At the HSE06 on r2SCAN geometries level, an O atom (bonded to 2 In, 1 Ga and 1 Zn; 3.13 Å from the defect) at interstitial H (charge -1; as a hydroxyl; nearest metals Ga at 2.3 Å, Ga at 2.4 Å, Zn at 2.4 Å, In at 2.6 Å and Zn at 2.7 Å) in amorphous InGaZnO4 (a-InGaZnO4) (remark: such values missed their lab check; a learned potential made the glass; it may ionize in a larger cell; metals trap two of the electrons, and in HSE06 such forms are almost never as stable as charge +1; includes a lasting rearrangement of the glass) shows a C_Q(¹⁷O) of -2.92 MHz.

According to LAK on r2SCAN geometries, an O atom (bonded to 4 Zn at 1.88 to 2.11 Å) in amorphous gallium-zinc oxide (1:5 Ga:Zn) (defect-free quenched configuration #2) (remark: such values missed their lab check; a learned potential made the glass; the sign means little, as η is near 1) has a C_Q(¹⁷O) of 1.98 MHz.

At the r2SCAN level, an O atom (bonded to 1 Ga and 2 Zn; 2.95 Å from the defect) at an O vacancy holding one H (charge -1; as H on metal; the missing O was bonded to 2 Ga and 1 Zn; nearest metals In at 1.8 Å, Zn at 2.1 Å, Ga at 2.7 Å, In at 3.0 Å and Ga at 3.1 Å) in amorphous In-Ga-Zn-O (In:Ga:Zn = 1:1:2) (remark: such values missed their lab check; a learned potential made the glass; it may ionize in a larger cell; metals trap two of the electrons, and in HSE06 such forms are almost never as stable as charge +1) shows a C_Q(¹⁷O) of 5.89 MHz and an EFG asymmetry parameter η of 0.64.

At the HSE06 on r2SCAN geometries level, an O atom (bonded to 2 In, 1 Ga and 1 Zn; 2.76 Å from the defect) at interstitial H (charge -1; as a hydroxyl; nearest metals Zn at 2.5 Å, Ga at 2.9 Å, In at 2.9 Å, Ga at 2.9 Å and In at 3.0 Å) in amorphous In-Ga-Zn oxide (In:Ga:Zn = 3:1:2) (remark: such values missed their lab check; a learned potential made the glass; it may ionize in a larger cell; metals trap two of the electrons, and in HSE06 such forms are almost never as stable as charge +1) shows a C_Q(¹⁷O) of 3.27 MHz.